formula	space group	case	theory	lowest zone-centre optic mode frequency (negative when imaginary) [cm⁻¹]
Nowotny–Juza lithium zinc arsenide	-	-	CHGNet 0.3.0 (machine-learned potential)	52.87
CdI2-type magnesium iodide	-	+2.4% (0001) biaxial strain	r²SCAN+D3(BJ)	65.68
Ba2InNbO6 (barium indium niobate)	P4/mmm	-	PET-OMat-S (machine-learned potential)	-219.8
B2PN	P-4m2	-0.8% (001) biaxial strain	PBE+D3	418.6
Pd3Ir	Pm-3m	-	GGA-PBE	132.1
SnSiO4	Cmmm	on the lattice of SnGeO4	MACE-MPA-0 (machine-learned potential)	148.3
SrAgAs	P63/mmc	-	r²SCAN	59.22
Ag2Pb	Fm-3m	-	PET-OMat-S (machine-learned potential)	74.07
cubic barium fluoride	Fm-3m	-2% (110) biaxial strain	MACE-MPA-0 (machine-learned potential)	160.7
SnGeSe2	R-3m	+3.6% uniaxial strain along [11-20]	GGA-PBEsol	-75.59
In5Al2N7	R-3m	-	PET-MAD-S 1.6 (machine-learned potential)	60.93
ordered Mg0.25Zn0.75S	P3m1	-	GGA-PBEsol	50.27
rock-salt indium antimonide	-	+1.5% biaxial strain in (001), no Poisson relaxation	r²SCAN	83.66
ZrPCl	P3m1	+2.4% biaxial strain in the (0001) plane, other dimensions held	DFT-LDA	138.1
CuAl	P-6m2	-0.75% uniaxial strain along [0001]	GGA-PBE	175.2
HfGeO4 (hafnium germanate)	I-4m2	-	MACE-MPA-0 (machine-learned potential)	126.7